{"compound": "tetragonal MgP4", "space_group": "P4_12_12, #92", "method": "r²SCAN", "bulk over shear modulus": 1.52, "longitudinal sound speed [km/s]": 6.90, "transverse sound speed [km/s]": 4.08, "mean sound speed [km/s]": 4.52, "Debye temperature [K]": 498, "minimum lattice thermal conductivity [W/(m K)]": 1.1}